Computed values

Calculations on InSb (F-43m) with Se on 6.25% of the Sb sites (9.0×10²⁰ cm⁻³) (periodic array of neutral dopants, at the undoped r2SCAN+rVV10 lattice, no spin-orbit coupling) with LAK on r2SCAN geometries (remark: the same calculation in HSE06 missed its lab check) yield a calculated change in the band gap on doping (between the host-like band edges) of -0.163 eV.

Calculations on a Ga atom (bonded to 4 O; 3.66 Å from the defect) at interstitial H (charge +1; as a hydroxyl; nearest metals Zn at 2.3 Å, Ga at 2.3 Å, Zn at 2.4 Å, Ga at 2.6 Å and Ga at 2.6 Å) in amorphous gallium zinc oxide with an atomic Ga:Zn ratio of 1:1 with HSE06 on r2SCAN geometries (remark: such values missed their lab check; a learned potential made the glass) yield a quadrupole coupling C_Q of ⁷¹Ga of -9.2 MHz.

With LC-ωPBE-D3(BJ)/SMD//B3LYP-D4, we obtain for the aqueous cleavage of the Si-N bond of SiF3-N(SiH3)2 (a cluster model of silicon nitride) by H3PO4 (2 further explicit waters, etchant at 1 mol/L, associative path) (remark: this method missed its lab check; the change with temperature is unreliable; ωB97M-V's Si-N barriers are far below those from measured etch rates) a log10 of the Eyring rate per bond in s⁻¹ (80 °C, 1 mol/L of etchant) of 5.5 and a log10 of the Eyring rate per bond in s⁻¹ (160 °C, 1 mol/L of etchant) of 5.2.

With HSE06//r2SCAN+rVV10, we obtain for the removal of one surface atom as H2O(g) on α-cristobalite SiO2(101) in reconstructed form, with surface NH2, after adsorption of 1.2 HCl per nm² (lateral cell area of 1.63 nm²) (remark: not checked against measurements; an upper bound; the surface is metastable, as it has a lower form) a removal energy (at the easiest site found, with any ligands taken from the surface) of 3.98 eV.

With r2SCAN+rVV10, we obtain for the band of the antisymmetric Si-N stretch of N bonded to Hf and two Si (one mode per cell) at the reacting site after the step N-HfCl3* + N2H4 → N-HfCl2(NHNH2)* + HCl (earlier: HfCl4 binds at N-H and loses Cl as HCl) on β-Si3N4(0001) functionalized with NH2 at 6.0/nm² and NH at 6.0/nm² (lateral cell size 1.5 nm²) (remark: not checked against measurements; the product may have lower forms) an infrared intensity (per cell, field normal to the surface) of 51 km/mol.

With DFT-HSE06, we obtain for Zn on Ga's site next to interstitial H in zinc-blende GaP (F-43m) (charge -1, spin 1/2, about Cs symmetry, nucleus: Ga with 4 P at 2.37 to 2.58 Å, with the most spin) (remark: this charge is never the stable one; the isotropic part lacks core polarization) an isotropic ⁶⁹Ga hyperfine coupling a of 1719 MHz and an axial ⁶⁹Ga hyperfine coupling b (A∥ = a + 2b) of 59.8 MHz.

With HSE06 band edges on the r2SCAN+rVV10 line-up, we obtain for the short-circuited TiN(111)/Pca2_1-Hf0.5Zr0.5O2(001)/TiN(111) heterostructure with each electrode terminated by its Ti plane (8 cation planes thick, ordered alloy, rock-salt TiN strained to fit the film, abrupt single-domain model, polarization counted from cubic fluorite, with 1/2 O removed and 1/2 F added for each outermost cation at its top interface, polarized toward the top interface) (remark: this method missed its lab check) an electron barrier (interface that the polarization points away from) of 1.34 eV, an electron barrier (interface that the polarization points toward) of 1.20 eV, a hole barrier (interface that the polarization points away from) of 4.43 eV and a hole barrier (interface that the polarization points toward) of 4.58 eV.

With PBE0-D3(BJ)/SMD//B3LYP-D4, we obtain for the attack of acetic acid on the Si-N bond of the silicon nitride model cluster SiF3-N(SiH3)2 in aqueous solution, cleaving that bond (3 additional explicit H₂O, etchant at 1 mol L⁻¹, associative reaction path) (remark: this method missed its lab check) a Gibbs energy of the reactant complex relative to the separated reactants (25 °C) of 31.2 kJ/mol, a Gibbs energy of the first intermediate relative to the separated reactants (adduct, 25 °C) of 12.9 kJ/mol, a Gibbs energy of the second intermediate relative to the separated reactants (adduct, 25 °C) of 12.4 kJ/mol, a Gibbs energy of the third transition state relative to the separated reactants (2 H transfers, 25 °C) of 43.7 kJ/mol, a Gibbs energy of the third intermediate relative to the separated reactants (adduct, 25 °C) of 14.9 kJ/mol and a Gibbs energy of the fourth transition state relative to the separated reactants (Si-O forms and 3 H transfers, 25 °C) of 44.0 kJ/mol.

With PBEsol on r2SCAN geometries, we obtain for iron hopping between interstitial positions in titanium carbosilicide (P6_3/mmc) a magnetic moment of Fe (in the lowest state) of 0 μB.

Calculations on substitutional nickel on the titanium site in rutile titanium(IV) oxide (P4_2/mnm) (charge +1, spin 1/2, about C1 symmetry, nucleus: Ti with 6 O at 1.82 to 2.24 Å, 2.24 Å from the atom with the most spin) with r2SCAN on HSE06 geometries (remark: hardly checked against measurements for such a metal; this charge is never the stable one; the ground state is unsure; in a test radical the isotropic part was over 25% off the all-electron value) yield an isotropic ⁴⁷Ti hyperfine coupling a of 2.59 MHz and an axial ⁴⁷Ti hyperfine coupling b (A∥ = a + 2b) of -0.12 MHz.

Calculations on substitutional cobalt on the silicon site in zinc-blende carborundum (3C polytype, charge -2, spin 3/2, about Td symmetry, nucleus: C with 4 Si at 1.87 to 1.90 Å, 3.61 Å from the atom with the most spin, mean of 12 alike) with DFT-HSE06 yield an isotropic ¹³C hyperfine coupling a of -0.21 MHz, an axial ¹³C hyperfine coupling b (A∥ = a + 2b) of 0.34 MHz, a net spin on the atom (in its Voronoi cell) of 0.003 electrons and a net p spin on the atom (in its PAW sphere) of 0.001 electrons.

Calculations on substitutional manganese on the strontium site in tausonite (strontium titanium oxide) with DFT-HSE06 (remark: this method missed its lab check) yield a lowest stable charge of 0.00 e.

Calculations on a hydrogen interstitial in 2H-tungsten(IV) selenide (net magnetization 0 μB (q = +1), 1 μB (q = 0)) with DFT-HSE06 (remark: such values missed their lab check) yield a relaxation energy (charge +1, from the geometry of charge 0) of 0.39 eV, a Huang Rhys factor (charge +1, from the geometry of charge 0) of 23, an effective phonon energy (charge +1, along the +1/0 configuration coordinate) of 17 meV, an effective phonon energy (charge 0, along the +1/0 configuration coordinate) of 12 meV and an emission width at 0 K (hole capture at charge 0) of 0.17 eV.

With rev-vdW-DF2, we obtain for the transition state of oxygen in-diffusion at the (10-11) surface of ruthenium (adsorbed O at 4.5 nm⁻² (3/cell), least-bound atom only, rest left on the surface, connecting its best site in the top 2.15 Å with its best site 2.15–4.3 Å into the slab) a largest displacement of a host atom (in the cell, from all its O atoms together) of 0.39 Å and a strain energy of the host lattice (in the cell, from all its O atoms together) of 2.30 eV.

With DFT-r2SCAN, we obtain for the complex of a regular Si–Si bond and added N close to the Si(001)–SiO2 interface (structural model 3) (1.6 Å on the silicon side of interface no. 1) (remark: one site in one model; the defect moves or rebonds away from this site; not checked against measurements) a passivation reaction energy (negative if exothermic) exchanging atoms with N2 molecules (Fermi level at mid-gap of Si) of -1.48 eV and a passivation reaction energy (negative if exothermic) from NH3, releasing 3/2 H2 (Fermi level at mid-gap of Si) of -0.49 eV.

With r2SCAN molecular dynamics, we obtain for the recoil ejection of MoF3S from the surface of MoS2 monolayer with 2.9 added F atoms/nm² (2.295 eV center-of-mass recoil of MoF3S along the outward normal, with its Mo atom 1.57 Å below the highest atom and 1 Mo-S bond to the substrate, cell area 1.40 nm², T = 0 K, one trajectory) a force pulling the MoF3S back (at 37.46 fs) of 1.83 eV/Å, a force pulling the MoF3S back (at 83.23 fs) of 1.56 eV/Å and a force pulling the MoF3S back (at 158.42 fs) of 0.38 eV/Å.

Calculations on gaseous GaHEt (name: ethylhydridogallium) with binary-encounter-Bethe (BEB) theory on G0W0 levels//ωB97X-D3(BJ) (remark: this method missed its lab check) yield a peak total electron-impact ionization cross section of 10.2 Å².

With DFT-HSE06, we obtain for antisite indium on the phosphorus sublattice in indium monophosphide (charge 0, spin 1, about C3v symmetry, nucleus: P with 4 In at 2.53 to 2.56 Å, 4.34 Å from the atom with the most spin, mean of 3 alike) (remark: the isotropic part lacks core polarization) a principal ³¹P hyperfine value (smallest in size) of 5.29 MHz, a principal ³¹P hyperfine value (middle in size) of 6.46 MHz and a principal ³¹P hyperfine value (largest in size) of 22.3 MHz.

With RPBE on r2SCAN geometries, we obtain for a calcium substitutional in iridium (Fm-3m) (remark: not checked against measurements) a solution energy (against bulk Ca) of 0.78 eV.

With transition-state theory with Eckart tunneling on r2SCAN-D4//ωB97X-D3(BJ), we obtain for the gas-phase protolysis Ir(CH2CHCHCH2)Cp + CH3OH → Ir(CH2CHCHCH2)(CH3O) + CpH (remark: the same calculation in ωB97M-V missed its lab check on rates) a log10 of the rate constant in cm³ molecule⁻¹ s⁻¹ (100 °C, high-pressure limit) of -29.8, a log10 of the rate constant in cm³ molecule⁻¹ s⁻¹ (200 °C, high-pressure limit) of -26.3, a log10 of the rate constant in cm³ molecule⁻¹ s⁻¹ (300 °C, high-pressure limit) of -24.1 and a log10 of the rate constant in cm³ molecule⁻¹ s⁻¹ (400 °C, high-pressure limit) of -22.6.

Calculations on wurtzite-structure GaN containing 8.33 at.% strontium and 8.33 at.% zirconium relative to total cations (zero stress, single Ga40Sr4Zr4N48 SQS, monodomain state) with DFT-r2SCAN (remark: not checked against measurements) yield a piezoelectric constant e33 of 0.86 C/m², a piezoelectric constant e31 of -0.40 C/m², a piezoelectric constant e15 of -0.31 C/m² and a piezoelectric constant e31,f of a clamped film of -0.70 C/m².

Calculations on the ligand transfer F* + Al(CH3)3 → CH3* + AlF(CH3)2, which hands CH3 to a top Y atom (originally bonded to 3 O and 3 F) on F-terminated bixbyite Y2O3(111) (3.1 F nm⁻²) (lateral cell area of 1.94 nm²) with RPBE//r2SCAN+rVV10 (remark: not checked against measurements; the reagent may bind far more strongly at the surface's O) yield an adsorption energy before reaction (negative if bound) of -0.56 eV.

Calculations on the band of the bend of OH bonded to Al and In (mixed with the bend of OH bonded to two Zn; the lower in wavenumber of 2 such; one mode per cell) at the reacting site before the step O-AlCl2* + H2O → O-AlCl(OH)* + HCl (earlier: AlCl3 monomer binds at O-H and loses Cl as HCl) on amorphous InGaZnO4 with a surface OH density of 6.9 nm⁻² (lateral cell size 1.2 nm²) with r2SCAN+rVV10 (remark: not checked against measurements; one small patch, and a learned potential made the glass) yield an infrared intensity (per cell, field normal to the surface) of 100 km/mol.

With r2SCAN+rVV10, we obtain for a 3-atom W cluster on the bare m-ZrO2(-111) surface (lowest-energy 3D or upright configuration) a shortest W-W distance within the cluster of 2.28 Å, a shortest distance to a surface O atom of 2.09 Å, a net Bader charge on the cluster of 0.69 e, a net Hirshfeld spin moment on the cluster of 0.0 μB and an adhesion energy against the free cluster frozen in this shape (positive if bound) of 5.98 eV.

With r2SCAN+rVV10, we obtain for the ligand transfer F* + HI → I* + HF, which hands I to a top Al atom (originally bonded to 5 F) on α-AlF3 (11-20) (lateral cell area of 1.39 nm²) a zero-point correction to the activation barrier (from the adsorbed state) of -0.05 eV, a zero-point correction to the transition-state energy (relative to the separated reactants) of 0.00 eV, a zero-point correction to the adsorption energy before reaction of 0.04 eV and a zero-point correction to the reaction energy (from the separated reactants to the separated products) of 0.06 eV.

Calculations on a chromium substitutional in germanium (1×10^20 uncharged defects per cm³, each with 2 unpaired electrons) with PBEsol (partly with r2SCAN force constants) + T-matrix and Boltzmann transport (remark: the same calculation in r2SCAN missed its lab check; leaves out scattering by the defect's spin or reorientation; from a small supercell, whose images affect the defect strongly; the host's gap nearly or wholly closes in this functional; sensitive to a small gap between the defect's levels) yield a mean phonon-defect scattering rate (0.5 THz) of 0.14 ns⁻¹, a mean phonon-defect scattering rate (1 THz) of 3.0 ns⁻¹, a mean phonon-defect scattering rate (1.5 THz) of 41 ns⁻¹, a mean phonon-defect scattering rate (2 THz) of 97 ns⁻¹, a mean phonon-defect scattering rate (3 THz) of 64 ns⁻¹ and a mean phonon-defect scattering rate (4 THz) of 5.5 ns⁻¹.

Calculations on Sn on As's site in zinc-blende GaAs (F-43m) (charge +1, 2 unpaired electrons, no free-carrier scattering, 1e20 defects/cm³) with r2SCAN + T-matrix and Boltzmann transport (remark: this method missed its lab check on dopants that give free carriers; leaves out scattering by the defect's spin or reorientation; rough, as its electronic state depends on the k-points; sensitive to a small gap between the defect's levels) yield a mean phonon-defect scattering rate from the mass change alone (0.5 THz) of 0.0044 ns⁻¹, a mean phonon-defect scattering rate from the mass change alone (1 THz) of 0.091 ns⁻¹, a mean phonon-defect scattering rate from the mass change alone (1.5 THz) of 0.81 ns⁻¹, a mean phonon-defect scattering rate from the mass change alone (2 THz) of 6.7 ns⁻¹, a mean phonon-defect scattering rate from the mass change alone (3 THz) of 4.8 ns⁻¹ and a mean phonon-defect scattering rate from the mass change alone (4 THz) of 2.5 ns⁻¹.

Calculations on CuAlP2Se6 (monolayer, CuInP2S6-type) (nonpolar reference, fully relaxed) with DFT (LDA) (remark: not checked against measurements) yield an energy relative to the polar form of -42.58 meV per 10-atom cell.

Calculations on the reaction Si-H* + Sb(OEt)3 → Si-Sb(OEt)2* + EtOH (ligand exchange on a hydrogen-ended surface) on Si(100)-(2×1), with one H on each dimer atom (1.18 nm² cell) with HSE06-D3(BJ)//r2SCAN+rVV10 (remark: not checked against measurements; includes a rearrangement after desorption) yield a desorption energy of the gaseous product of -0.47 eV.

With r2SCAN with a full core hole, we obtain for an O atom (neighbours Ga at 1.88 Å (which has 4 O), In at 2.09 Å (5 O), In at 2.13 Å (5 O); 2.59 Å from the defect) at an O vacancy (charge +2; the missing O was bonded to 4 In; nearest metals In at 2.1 Å, In at 2.2 Å, In at 2.4 Å, In at 2.7 Å and In at 3.2 Å) in amorphous indium gallium oxide with an atomic In:Ga ratio of 2:1 (remark: such values missed their lab check; a learned potential made the glass) a shift of the onset of the O K-edge absorption (relative to the same atom without the defect) of -0.34 eV and a shift of the centroid of the O K-edge absorption (relative to the same atom without the defect) of 0.19 eV.

Calculations on an added Cl atom (bonded to 5 Ti at 2.31 to 2.40 Å; 0.8 Å into the electrode from the electrode's outer plane) at Cl on C's site (0.8 Å into the electrode from the electrode's outer plane) in a stack of Ti3AlC(001)/m-HfO2(001)/Ti3AlC(001) stack with r2SCAN ΔSCF (remark: atoms' shifts narrowly missed their lab check; one small model of the interface; includes a wider rearrangement of the stack; the stack's own moments are left out) yield a core-level Cl 2p3/2 binding energy (from the Fermi level, calibrated to one measured line) of 200.74 eV.

Calculations on a Si atom (bonded to 4 N at 1.70 to 1.87 Å; 3.1 Å from the defect's centre; 2.3 Å into the amorphous Si3N4 from the interface at the Ga face (0001) of GaN) at an N dangling bond (backed by two Si) (charge +1; 3.6 Å into the amorphous Si3N4 from the interface at the Ga face (0001) of GaN) in a stack of GaN with Si3N4 films on its polar faces with HSE06 ΔSCF (remark: atoms' shifts narrowly missed their lab check; one small model of the interface; the frozen core made Si's shifts 12% too large in test molecules) yield a core-level Si 2p binding-energy shift (relative to the same atom without the defect) of 0.40 eV.